First-principles data

Formula  Symmetry  Case  Method  Remark  Result
W_Zr point defect in suspended monolayer 1T-ZrSe2  -  -  dielectric-dependent range-separated hybrid r2SCAN  -  highest stable charge state 2 e; lower end of the range of stable charges -1 e
substrate-free Hf0.5Zr0.5O2 film with a thickness of 6 cation layers, cut parallel to the (010) plane of the polar Pca21 crystal  -  polar axis c, Hf and Zr in alternate planes, with 2 H2O taken up on each face per 27 Å² cell  r2SCAN+rVV10  not checked against measurements  interlayer separation Δz between cation planes 1 and 2 (plane 1 at the surface, two-face average) 2.311 Å; interlayer separation Δz between cation planes 2 and 3 (plane 1 at the surface, two-face average) 2.694 Å; interlayer separation Δz between cation planes 3 and 4 (plane 1 at the surface, two-face average) 2.335 Å
clean Mo(110)  -  surface Mo atom (bonded to 10 Mo, and to Si of the adsorbate; level with the adsorbate-free surface's top heavy atom) beside reacted SiH2Cl2 (split into SiH2 (on Mo) and 2 × Cl (on Mo)), coverage 0.89 per nm²  RPBE ΔSCF on r2SCAN+rVV10 geometries  its lab check passed, but had no case like this; other products may be lower  E_B(Mo 3d5/2) (E_F = 0, calibrated to one experimental line) 227.56 eV; ΔE_B(Mo 3d5/2) relative to the substrate line -0.33 eV
O vacancy in the vicinity of the a-InGa3Zn2O8/a-HfO2 interface  -  6.3 Å into the amorphous InGa3Zn2O8 from interface 1, at a site bonded to 2 Ga + 1 In  hybrid DFT (HSE06)  one site in one model  integrated spin density in charge state 0 0.00 Bohr magnetons; shortest distance between Ga atoms on opposite sides of the vacancy, charge state 0 2.42 Å
zinc-blende GaAs  F-43m  O on As's site next to a vacancy of Ga, charge -1, spin 1/2, about Cs symmetry, nucleus: As with 3 Ga at 2.43 to 2.47 Å, with the most spin, mean of 2 alike  r2SCAN on HSE06 geometries  -  eQV_zz/h at the ⁷⁵As nucleus 42.8 MHz; net spin within the atom's Voronoi cell 0.242 electrons
polar orthorhombic (Pca21) Hf0.5Zr0.5O2 with Be on 6.25% of the cation sites and compensating vacancies on 3.12% of the O sites  -  stress-free, one quasi-random Hf15Zr15Be2O62 cell  hybrid DFT (HSE06)  not checked against measurements  computed E_g (counting any defect levels) 5.61 eV
third TS in the Si-O bond-breaking reaction between OH⁻(aq) and the SiO2 model cluster SiF3-OSi(OH)3  -  3 further explicit waters, etchant at 1 mol/L, associative path; at this point: Si-O breaks and 3 H transfers  B3LYP-D4/C-PCM  -  distance between the central Si and the leaving O 1.823 Å; imaginary frequency magnitude 480 cm^-1
atomic nitrogen incorporated interstitially just below the (111)-oriented Rh surface  -  the most weakly bound atom of an adsorbed layer of 10.6 N atoms/nm² (6 per cell), with the others left on the surface, most stable site up to 2.15 Å deep  rev-vdW-DF2  this method missed its lab check on pure metals; reference state: metastable, as a structure with two adatoms bonded lies lower  energy difference ΔE with respect to N at the surface adsorption site -0.07 eV
rhombohedral antimony telluride  R-3m, no. 166  Te-site As, on the 6c site with 3 Sb neighbours at a mean 3.00 Å, with the pure elements as reservoirs  hybrid DFT (HSE06)  an unsure finite-size correction; not checked against measurements  defect formation energy with E_F halfway between the VBM and CBM 0.29 eV; stable charge state q at midgap E_F -1 e; defect formation energy at the valence band maximum (q = -1) 0.51 eV
additional H atom in a-Ta50N32O18  -  in one cell, at the highest saddle of the easiest endless path, with nearby atoms Ta 1.83, Ta 1.84, Ta 1.89, O 2.10 Å away, without zero-point energy  PBEsol on rescaled r2SCAN geometries  not checked against measurements; for H in metallic glasses such barriers are mostly above the measured ones; a learned potential made the glass  activation energy for permeation per atom relative to H2 gas 0.55 eV; activation energy for diffusion 1.09 eV
hexagonal wurtzite Al0.67Sc0.33N(0001) slab between the Zr-terminated (111) surfaces of two ZrN electrodes shorted together  -  8 cation planes thick, ordered alloy with zigzag chains of the rarer cation, rock-salt ZrN strained to fit the film, abrupt single-domain model  LDA on r2SCAN+rVV10 geometries  not checked against measurements; a band edge may be pinned at the Fermi level  out-of-plane electric field E_film (negative if opposed to the polarization P) -2.3 MV/cm
Al at the Σ5 (310)[001] symmetric tilt grain boundary in fcc Ir  -  substituting for Ir 2.3 Å from the boundary plane, one solute atom per 0.94 nm²  DFT (r2SCAN)  this method missed its lab check  solute binding energy relative to a substitutional site in bulk Ir, negative if bound 0.00 eV
clean Cu(111)  -  reaction nPrCOOH → C4H7O2* + H* (by O-H scission; nPrCOOH = butanoic acid), 0.88 nm² cell  RPBE//r2SCAN+rVV10  not checked against measurements  reaction energy before product desorption, relative to the separated reactants, with the surface annealed 0.23 eV
cubic LuRh3C (lutetium rhodium carbide)  Pm-3m, no. 221  r2SCAN structure  DFT (PBEsol)  -  G/A (ballistic) across (001) 0.0765 ×10¹⁵ S/m²; G/A (ballistic) across (110) 0.0680 ×10¹⁵ S/m²; G/A (ballistic) across (111) 0.0679 ×10¹⁵ S/m²
the reaction Al(dmap)I2* → Al(dmap)I* + I* on Al-terminated θ-CuAl2(001)  -  dmap: 1-dimethylamino-2-propoxide  harmonic transition-state theory on RPBE//rev-vdW-DF2  -  log10 k_fwd (s⁻¹) at 200 °C 12.2; log10 k_fwd (s⁻¹) at 300 °C 12.2; log10 k_fwd (s⁻¹) at 400 °C 12.2; log10 of the reverse rate coefficient in s⁻¹ per surface site at 300 °C, for unit coverages of the reacting species 10.4; log10 of the reactive sticking coefficient at 300 °C -1.2
clean Co(0001)  -  ordered monolayer of the carboxylic acid C7H6O2 (R-COOH → RCOO* + ½ H2, R = phenyl), 3.17 molecules per nm², 1 per cell  r2SCAN+rVV10 on rev-vdW-DF2 geometries  not checked against measurements; uncertain by about 0.2 μB  change in spin moment of the ferromagnetic slab upon adsorption 0.5 μB per molecule
gaseous Mn(CO)5⁺  -  singlet, cation of: pentacarbonylmanganese  ωB97X-D3(BJ)  -  length of the shortest bond between central Mn and ligand C 1.857 Å; longest Mn(center)–C(ligand) distance 1.926 Å; narrowest C–Mn–C angle 90 degrees; max. bond angle C-Mn-C 178 degrees
a-InGaZnO4 (cooling rate 3 K/ps)  -  O atom (bonded to 1 Ga and 3 Zn; 3.03 Å from the defect) at an O vacancy (charge 0; the missing O was bonded to 2 Ga and 1 Zn; nearest metals Zn at 1.4 Å, Ga at 1.6 Å, Ga at 2.6 Å, Ga at 3.2 Å and Zn at 3.5 Å)  DFT (r2SCAN)  such values missed their lab check; a learned potential made the glass  ¹⁷O NMR quadrupolar coupling parameter C_Q 2.14 MHz; EFG asymmetry parameter η 0.82
amorphous-like RuO2 layer on Ru(0001) with 3.8 surface OH per nm² (modelling Ru's native oxide)  -  reaction O-[C4H12NSi]* + MoCl5 → O-MoCl4* + [C4H12NSi]Cl* at a full inhibitor layer of bis(dimethylamino)dimethylsilane (bound by SiMe2(NMe2)2 + H* → SiC4H12N* + C2H7N; 1.9 per nm²), less one molecule per cell,, 1.57 nm² cell  rev-vdW-DF2//r2SCAN+rVV10  not checked against measurements; a lower path may exist; from a constrained structure, not a true saddle; its electronic state is in doubt; one patch of a glass that a learned potential made  transition-state level, with the zero of energy at the separated reactants 2.36 eV; activation energy from the adsorbed state 5.06 eV
polar orthorhombic (Pca21) ZrO2 with Y on 12.5% of the cation sites and W on 6.25% of the cation sites  -  stress-free, one quasi-random Zr26Y4W2O64 cell, single domain, axis 1 the long one and 3 along the polarization as counted from fluorite  DFT (LDA)  not checked against measurements  piezoelectric coefficient d33 -4.1 pm/V; piezoelectric coefficient d31 -1.8 pm/V; piezoelectric coefficient d32 -2.9 pm/V; piezoelectric coefficient d15 -2.4 pm/V; piezoelectric coefficient d24 9.6 pm/V; effective piezoelectric coefficient d33,f of a clamped film along c -5.66 pm/V
CH4 bound to hydroxylated monoclinic HfO2(-111), areal OH densities: terminal 2.3/nm², bridging 2.3/nm²  -  coverage 0.76 per nm², intact  HSE06-D3//r2SCAN+rVV10  not checked against measurements  binding energy to the surface (negative if bound) -0.31 eV
amorphous SiO2 with 4.1 OH per nm²  -  Cl atom (in Cl2HSi; bonded to Si; one of 2 alike) of the adsorbed product of the step O-H* + SiHCl3 → O-SiHCl2* + HCl, coverage 0.69 per nm²  r2SCAN on r2SCAN+rVV10 geometries  one small patch, and a learned potential made the glass; the surface is metastable, as it has a lower form; the product may have lower forms  Bader effective charge of chlorine in the ground state -0.74 e; Bader atomic charge q(Cl) in the core-hole final state, hole charge counted 0.05 e; ΔN_Bader of the adsorbate (core-hole state minus ground state, overestimates charge transfer) 0.10; range (max − min) of Cl 2p3/2 shifts over like atoms in the initial-state approximation 0.21 eV
gas-phase reaction Al(iPr-amd)(CH3)2 → Al(CH3)3 + CH3CH(CH3)NCNCH(CH3)CH3  -  iPr-amd: N,N'-diisopropylacetamidinate  r2SCAN+rVV10//PBE0-D3(BJ)  the same calculation in ωB97M-V missed its lab check on main-group barriers; the saddle lies below the separated products; a bond opens before this saddle, over an unknown barrier  one-step enthalpy of activation, 298 K 230.5 kJ/mol
CsCl-type YCd  -  r2SCAN structure  LAK  -  Fermi velocity averaged over the Fermi surface 5.21 ×10⁵ m/s